{"formula": "γ-Fe", "experiment": "Fe (fcc, Fm-3m): saturation moment per atom 2.5 μB (film, metastable fcc, epitaxial, high-spin, lattice constant 3.65 A)", "xc": "r²SCAN", "remark": "not the ground state", "net magnetization [μB per atom]": 2.83}
{"formula": "Co2SrAs2", "sg": "I4/mmm, #139", "xc": "GGA-PBEsol", "net magnetization [μB per atom]": 0.16}
{"formula": "Ni6Co3Fe2Mn", "sg": "Pmm2, #25", "case": "in the unit cell of MnFe2Pt3Ni6", "xc": "GGA-PBEsol", "net magnetization [μB per atom]": 1.49}
{"formula": "Co3Fe5", "sg": "Im-3m, #229", "case": "biaxial ε∥ = -3%, (111) plane", "xc": "GGA-PBEsol", "net magnetization [μB per atom]": 2.25}
{"formula": "HfZr2VSe8", "sg": "R3m", "case": "at 4 GPa", "xc": "optB86b-vdW", "net magnetization [μB per atom]": 0.15}
{"formula": "VHfSe4", "sg": "Cmmm, #65", "xc": "HSEsol", "net magnetization [μB per atom]": 0.21}
{"formula": "Mn2Y3Sb3O14", "sg": "R-3m, #166", "xc": "PBE+U", "net magnetization [μB per atom]": 0.00}
{"formula": "stannite SnMnCu2Se4", "case": "+3.6% [001]/[100] shear strain", "xc": "GGA-PBEsol", "net magnetization [μB per atom]": 0.59}
{"formula": "L10 PdNi", "case": "P4/mmm-type order, 67% pairs of dissimilar atoms", "xc": "GGA-PBEsol", "net magnetization [μB per atom]": 0.51}
{"formula": "L12 NiPt3", "case": "under biaxial strain of +1% in the (001) plane, other dimensions fixed", "xc": "GGA-PBE", "net magnetization [μB per atom]": 0.00}
{"formula": "NiCoMn2Ge2", "sg": "P-6m2, #187", "xc": "r²SCAN", "net magnetization [μB per atom]": 1.28}
{"formula": "MoNi5O8", "sg": "C2/m, #12", "xc": "PBE+U", "net magnetization [μB per atom]": 0.14}
{"formula": "Mn2GaAlGe2", "sg": "P4mm", "case": "-1.6% biaxial strain in the (110) plane", "xc": "GGA-PBEsol", "net magnetization [μB per atom]": 0.55}
{"formula": "Fe2Sr2OS2F2", "sg": "I4/mmm, #139", "case": "(101)-layered antiferromagnetic order", "xc": "GGA-PBE", "net magnetization [μB per atom]": 0.00}
{"formula": "Mn2CaAs2", "sg": "P-3m1, #164", "case": "under biaxial strain of +2% in the (0001) plane, other dimensions fixed", "xc": "rSCAN", "net magnetization [μB per atom]": 0.00}
{"formula": "NiPSe3", "sg": "R3", "case": "+1.5% biaxial strain in the (0001) plane, other dimensions held", "xc": "DFT-LDA", "net magnetization [μB per atom]": 0.00}